DFT results

r2SCAN gives an O atom (bonded to 3 In and 1 Zn; 2.89 Å from the defect) at interstitial H (charge +1; as a hydroxyl; nearest metals Zn at 2.3 Å, In at 2.5 Å, In at 2.6 Å, Ga at 2.8 Å and Zn at 3.0 Å) in amorphous form of InGaZnO4 (remark: not checked against measurements; a learned potential made the glass; without the cell's charged background, about 0.2 eV higher per unit of positive charge; with the core hole its sign may differ) an O 1s BE shift (initial state only) vs. mean O BE of the defect-free film of -0.17 eV and a defect-induced initial-state shift in the O 1s binding energy of the same atom of 0.10 eV.
r2SCAN predicts that an O atom (bonded to 2 In and 1 Zn; 3.82 Å from the defect) at an O vacancy holding one H (charge +1; as H on metal; the missing O was bonded to 2 In, 1 Ga and 1 Zn; nearest metals In at 2.1 Å, Zn at 2.2 Å, In at 2.2 Å, Ga at 2.5 Å and Zn at 3.0 Å) in amorphous In-Ga-Zn-O (In:Ga:Zn = 2:1:1) (remark: not checked against measurements; a learned potential made the glass; without the cell's charged background, about 0.2 eV higher per unit of positive charge; with the core hole its sign may differ) has an O 1s BE shift (initial state only) vs. mean O BE of the defect-free film of -0.17 eV and a defect-induced initial-state shift in the O 1s binding energy of the same atom of 0.23 eV.